Calculated properties

LiCeMgHg (space group F-43m) by r2SCAN -> D_calc 6.57 g/cm3, cohesive energy 2.25 eV per atom, total density of states (TDOS) at EF 0.104 per eV per atom
rhombohedral PtRuF6 (space group No. 148) by r2SCAN -> D_calc 6.47 g/cm3, decomposition energy ΔEd (compound minus competing phases) 84 meV per atom, cohesive energy 3.74 eV per atom
tetragonal TaCo2RhH (space group No. 123) by r2SCAN -> D_calc 12.67 g/cm3, decomposition energy ΔEd (compound minus competing phases) 32 meV per atom, cohesive energy 5.24 eV per atom, total density of states (TDOS) at EF 0.22 per eV per atom
triclinic KHg2InO4 (space group No. 2) by r2SCAN -> D_calc 7.42 g/cm3, cohesive energy 3.04 eV per atom
rhombohedral Li6Mg4O7 (space group No. 166) by r2SCAN -> D_calc 2.88 g/cm3, decomposition energy ΔEd (compound minus competing phases) 29 meV per atom, cohesive energy 4.55 eV per atom
triclinic NaFe2O4 (space group No. 2) by r2SCAN -> D_calc 3.99 g/cm3, decomposition energy ΔEd (compound minus competing phases) 71 meV per atom, cohesive energy 4.69 eV per atom
Zn3PI3 (space group C2221) by PBE -> D_calc 4.62 g/cm3, decomposition energy ΔEd (compound minus competing phases) -4 meV per atom, cohesive energy 2.01 eV per atom; vs measured: Zn3PI3 (disordered defect zincblende, F-43m): density = 4.87 g/cm³
orthorhombic CsAlH2 (space group No. 63) by r2SCAN -> D_calc 2.81 g/cm3, decomposition energy ΔEd (compound minus competing phases) 2 meV per atom, cohesive energy 2.50 eV per atom
tetragonal WMn6Ir6 (space group No. 139) by r2SCAN -> D_calc 15.26 g/cm3, decomposition energy ΔEd (compound minus competing phases) 15 meV per atom, cohesive energy 5.81 eV per atom, total density of states (TDOS) at EF 0.52 per eV per atom
hexagonal V2InC (space group No. 194) by r2SCAN -> D_calc 7.17 g/cm3, decomposition energy ΔEd (compound minus competing phases) -15 meV per atom, cohesive energy 5.28 eV per atom, total density of states (TDOS) at EF 0.60 per eV per atom
hexagonal CrAl8 (space group No. 193) by r2SCAN -> D_calc 3.19 g/cm3, decomposition energy ΔEd (compound minus competing phases) 45 meV per atom, cohesive energy 3.62 eV per atom, total density of states (TDOS) at EF 0.37 per eV per atom
rock-salt CoO (space group Fm-3m) by r2SCAN -> D_calc 6.58 g/cm3, decomposition energy ΔEd (compound minus competing phases) 120 meV per atom, cohesive energy 4.86 eV per atom; vs measured: density = 6.5 g/cm³ (298 K), cohesive energy = 911.8 kJ/mol (298 K)